Computed values

PBE+D3(BJ) predicts that La substituting for Hf in HfZrSe2Te2 (space group P3m1) (1 in 4) has a cell parameter a of 3.887 Å, a unit-cell parameter c of 12.55 Å, a ⟨d⟩ from the doped site to its 6 NNs of 2.993 Å and a change in average atomic volume of 3.563 %. PBE predicts that C2PbSi (space group R3m) (at a (0001) biaxial strain of -1%, indices referred to the ordered structure's axes) has a cell parameter a of 3.384 Å and a unit-cell parameter c of 17.07 Å. PBE gives AlInN2Ti4 (space group P-6m2) a cell parameter a of 3.043 Å and a unit-cell parameter c of 13.86 Å. PBE+D3(BJ) predicts that As replacing S (next to 3 Mo) in MoS2Se6W3 (space group P3m1) (on 1 of 6 sublattice sites) has a cell parameter a of 3.257 Å, a unit-cell parameter c of 25.06 Å, a ⟨d⟩ from the doped site to its 3 NNs of 2.526 Å and a change in average atomic volume of -0.010 %. PBEsol predicts that BaCaSb4 (space group Pm) has a cell parameter a of 4.745 Å, a b-axis lattice constant of 4.318 Å and a unit-cell parameter c of 9.265 Å. r2SCAN predicts that AsB6P5 (space group Cm) has a cell parameter a of 10.72 Å, a b-axis lattice constant of 3.234 Å and a unit-cell parameter c of 9.151 Å. PBE+D3(BJ) predicts that HfZrNbS6 (space group Cm) has a cell parameter a of 12.95 Å, a b-axis lattice constant of 3.501 Å, a unit-cell parameter c of 8.359 Å and a cell angle beta (conventional cell) of 105.2 degrees. PBE+D3(BJ) predicts that Hf2S3Te (space group P3m1) has a cell parameter a of 3.663 Å and a unit-cell parameter c of 12.20 Å. r²SCAN+D3(BJ) gives HfSe4Zr (space group C2/m) a cell parameter a of 13.98 Å, a b-axis lattice constant of 3.767 Å, a unit-cell parameter c of 6.519 Å, a ρ of 6.406 g/cm3, a mean distance to the closest neighbouring atom of 2.667 Å and a cell angle beta (conventional cell) of 117.8 degrees. LDA gives Bi substituting for S (site 2 of 2) in BaSrS2O6 (space group Pm) (25% Bi) (remark: doubtful) a cell parameter a of 4.397 Å and a ⟨d⟩ from the doped site to its 3 NNs of 2.044 Å. PBE predicts that C replacing N (next to 4 Si) in GeN8Si5 (space group R-3m) (12.5% C doping) has a cell parameter a of 5.581 Å, a unit-cell parameter c of 13.99 Å, a ⟨d⟩ from the doped site to its 4 NNs of 1.944 Å and a change in average atomic volume of 2.162 %. PBE+D3(BJ) predicts that MoSeTe (space group P-3m1) has a cell parameter a of 3.381 Å, a unit-cell parameter c of 13.20 Å, a ρ of 7.693 g/cm3, a mean distance to the closest neighbouring atom of 2.593 Å and an average spacing between adjacent layers of 6.597 Å. PBE gives Zr replacing Ti (site 2 of 5) in NbSi8Ti7 (space group Pmmm) (on 1 of 14 sublattice sites) a cell parameter a of 4.331 Å, a b-axis lattice constant of 7.288 Å, a unit-cell parameter c of 7.607 Å, a ⟨d⟩ from the doped site to its 12 NNs of 2.853 Å and a change in average atomic volume of 1.664 %. PBEsol predicts that CoFe2Ni (space group P4/mmm) has a cell parameter a of 2.874 Å, a unit-cell parameter c of 5.311 Å and a ρ of 8.677 g/cm3. PBE gives Ti replacing vanadium in Al3O6V (space group R3) (on 1 of 4 sublattice sites) a cell parameter a of 4.898 Å, a unit-cell parameter c of 13.34 Å, a ⟨d⟩ from the doped site to its 6 NNs of 2.004 Å and a change in average atomic volume of 0.372 %. PBEsol gives P replacing Te in TeZn (on 1 of 16 sublattice sites) a cell parameter a of 6.008 Å, a ⟨d⟩ from the doped site to its 4 NNs of 2.311 Å and a change in average atomic volume of -2.393 %.